Simulation summary

Co<sub>3</sub>Pt<sub>2</sub>Pd<sub>2</sub>Ni in P-4m2, Pd-site In (In<sub>Pd</sub>), on 1 of 8 sublattice sites by DFT (PBEsol) => substitution energy -0.10 eV
Pd<sub>2</sub>Al in Pnma, Pd-site Sb (Sb<sub>Pd</sub>) (site 2 of 2), on 1 of 16 sublattice sites by r2SCAN meta-GGA => substitution energy 1.54 eV
Cs<sub>2</sub>NaErF<sub>6</sub> in I4/mmm, Cs-site Rb (Rb<sub>Cs</sub>), on 1 of 6 sublattice sites by r2SCAN-L (remark: not the ground state; doubtful: it includes the strain energy of another functional's geometry) => substitution energy -2.56 eV
MgRhGa in P31m, Mg-site Sn (Sn<sub>Mg</sub>), on 1 of 9 sublattice sites by SCAN (remark: doubtful: it includes the strain energy of another functional's geometry) => substitution energy 0.42 eV
ordered Cd<sub>0.4</sub>Zn<sub>0.6</sub>S<sub>0.4</sub>Se<sub>0.6</sub> in Imm2, Zn-site Sb (Sb<sub>Zn</sub>) (next to 2 S and 2 Se), on 1 of 9 sublattice sites by BLYP (remark: doubtful: it includes the strain energy of another functional's geometry) => substitution energy 3.07 eV
Fe5B2Si in I4/mcm, Ag substituting for Si, 1 in 4 by r2SCAN meta-GGA => substitution energy 3.42 eV
6R-TaS<sub>2</sub>, Ta-site Cr (Cr<sub>Ta</sub>) (site 1 of 2), on 1 of 8 sublattice sites by rVV10 => substitution energy 0.96 eV
AlB<sub>6</sub>N<sub>7</sub> in C2, B-site Si (Si<sub>B</sub>) (site 3 of 3), on 1 of 24 sublattice sites by PET-OMat-S (machine-learned potential) (remark: doubtful: the cell isn't fully relaxed) => substitution energy 1.09 eV
TiTe<sub>2</sub> in P6<sub>3</sub>mc, Te-site As (As<sub>Te</sub>) (site 1 of 2), on 1 of 16 sublattice sites by DFT-LDA => substitution energy 0.80 eV
TiRhPdCu in Pmmm, Ta substituting for Ti, 1 in 8 by optPBE-vdW (remark: doubtful: it includes the strain energy of another functional's geometry) => substitution energy 1.00 eV
M-GdNbO<sub>4</sub>, O-site N (N<sub>O</sub>) (3-fold site), on 1 of 16 sublattice sites by DFT (PBEsol) => substitution energy 5.38 eV
RhCo<sub>2</sub>Ag in P3m1, Co-site Ni (Ni<sub>Co</sub>) (next to 9 Co and 3 Rh), on 1 of 18 sublattice sites by DFT (PBEsol) => substitution energy 0.06 eV
stannite-type Cu<sub>2</sub>CdSnSe<sub>4</sub>, Cu-site Sc (Sc<sub>Cu</sub>), on 1 of 10 sublattice sites by optB86b-vdW (remark: doubtful: it includes the strain energy of another functional's geometry) => substitution energy -1.72 eV
BaHfV<sub>2</sub>O<sub>8</sub> in P-3m1, vanadium-site Mo (Mo<sub>V</sub>), on 1 of 6 sublattice sites by MS0 (remark: doubtful: it includes the strain energy of another functional's geometry) => substitution energy 2.66 eV
Ru<sub>3</sub>RhAl<sub>4</sub> in P4/mmm, Al-site Zn (Zn<sub>Al</sub>) (next to 4 Rh and 4 Ru), on 1 of 16 sublattice sites by HSE06 hybrid DFT => substitution energy 2.00 eV
MgCd4Te5 in R3m, Se substituting for Te (site 5 of 5), 1 in 20 by r2SCAN+D3(BJ) (remark: doubtful: it includes the strain energy of another functional's geometry) => substitution energy -0.43 eV
Zr<sub>3</sub>Zn<sub>3</sub>N in Fd-3m, Zn-site Sb (Sb<sub>Zn</sub>) (12-fold site), on 1 of 12 sublattice sites by r2SCAN meta-GGA => substitution energy 0.07 eV
cubic AlP, Al-site Mo (Mo<sub>Al</sub>), on 1 of 27 sublattice sites by DFT-LDA (remark: doubtful: it includes the strain energy of another functional's geometry) => substitution energy 3.45 eV
Ba<sub>2</sub>ZnO<sub>3</sub> in C2/c, O-site Si (Si<sub>O</sub>) (site 1 of 4), on 1 of 12 sublattice sites by r2SCAN+D3(BJ)-ATM => substitution energy 6.24 eV
Pb<sub>3</sub>O<sub>4</sub> in Pbam, Pb-site Ca (Ca<sub>Pb</sub>) (site 2 of 2), on 1 of 12 sublattice sites by r2SCAN+rVV10 (remark: doubtful: it includes the strain energy of another functional's geometry) => substitution energy -3.71 eV
ZnIn7 in Fm-3m, Mg substituting for Zn, 1 in 4 by MACE-MPA-0 (machine-learned potential) => substitution energy -0.47 eV
TiCrN<sub>2</sub> in P-3m1, Cr-site In (In<sub>Cr</sub>) (site 2 of 2), on 1 of 12 sublattice sites by OFR2 (remark: not the ground state; doubtful: it includes the strain energy of another functional's geometry) => substitution energy 2.13 eV
MgAl<sub>2</sub>O<sub>4</sub> in I4<sub>1</sub>/amd, Mg-site Pd (Pd<sub>Mg</sub>), on 1 of 4 sublattice sites by LAK (remark: doubtful: it includes the strain energy of another functional's geometry) => substitution energy 7.33 eV
bridgmanite (MgSiO<sub>3</sub>) in Pnma, Mg-site Co (Co<sub>Mg</sub>), on 1 of 8 sublattice sites by HSE06 hybrid DFT => substitution energy 2.88 eV